## rhombohedral Mg3MoO6 [R3, No. 146]
G0W0@r²SCAN (with r²SCAN's spin-orbit coupling added) results
computed least direct gap by G0W0 with spin-orbit coupling: 4.64 eV
computed excess of the least direct gap over the band gap by G0W0 with spin-orbit coupling: 0.16 eV

## orthorhombic BiCd2VO6 [Cmc21, No. 36]
G0W0@r²SCAN (with r²SCAN's spin-orbit coupling added) results
computed least direct gap by G0W0 with spin-orbit coupling: 3.91 eV
computed excess of the least direct gap over the band gap by G0W0 with spin-orbit coupling: 0.02 eV

## rhombohedral Cd3In2Se6 [R3, No. 146]
G0W0@r²SCAN (with r²SCAN's spin-orbit coupling added) results
computed least direct gap by G0W0 with spin-orbit coupling: 1.84 eV
computed excess of the least direct gap over the band gap by G0W0 with spin-orbit coupling: 0.00 eV

## rhombohedral MgZrN2 [R-3m, No. 166]
G0W0@r²SCAN (with r²SCAN's spin-orbit coupling added) results
computed least direct gap by G0W0 with spin-orbit coupling: 3.19 eV
computed excess of the least direct gap over the band gap by G0W0 with spin-orbit coupling: 1.06 eV

## orthorhombic LiLa4AuO8 [Cmmm, No. 65]
G0W0@r²SCAN (with r²SCAN's spin-orbit coupling added) results
computed least direct gap by G0W0 with spin-orbit coupling: 3.79 eV
computed excess of the least direct gap over the band gap by G0W0 with spin-orbit coupling: 0.00 eV

## orthorhombic Mg2HgS3 [Fdd2, No. 43]
G0W0@r²SCAN (with r²SCAN's spin-orbit coupling added) results
computed least direct gap by G0W0 with spin-orbit coupling: 3.24 eV
computed excess of the least direct gap over the band gap by G0W0 with spin-orbit coupling: 0.00 eV

## InVO4-V
G0W0@r²SCAN (with r²SCAN's spin-orbit coupling added) results
computed least direct gap by G0W0 with spin-orbit coupling: 2.99 eV
computed excess of the least direct gap over the band gap by G0W0 with spin-orbit coupling: 0.00 eV

## tetragonal NaTi2SbO6 [P4mm, No. 99]
G0W0@r²SCAN (with r²SCAN's spin-orbit coupling added) results
computed least direct gap by G0W0 with spin-orbit coupling: 4.87 eV
computed excess of the least direct gap over the band gap by G0W0 with spin-orbit coupling: 0.99 eV

## monoclinic AgMg2InSe4 [Cm, No. 8]
G0W0@r²SCAN (with r²SCAN's spin-orbit coupling added) results
computed least direct gap by G0W0 with spin-orbit coupling: 1.40 eV
computed excess of the least direct gap over the band gap by G0W0 with spin-orbit coupling: 0.00 eV

## trigonal WSeS [P-3m1, No. 164]
G0W0@r²SCAN (with r²SCAN's spin-orbit coupling added) results
computed least direct gap by G0W0 with spin-orbit coupling: 1.85 eV
computed excess of the least direct gap over the band gap by G0W0 with spin-orbit coupling: 0.52 eV

## orthorhombic BaZn2O3 [Immm, No. 71]
G0W0@r²SCAN (with r²SCAN's spin-orbit coupling added) results
computed least direct gap by G0W0 with spin-orbit coupling: 4.14 eV
computed excess of the least direct gap over the band gap by G0W0 with spin-orbit coupling: 0.57 eV

## triclinic BaBS3 [P1, No. 1]
G0W0@r²SCAN (with r²SCAN's spin-orbit coupling added) results
computed least direct gap by G0W0 with spin-orbit coupling: 3.36 eV
computed excess of the least direct gap over the band gap by G0W0 with spin-orbit coupling: 0.02 eV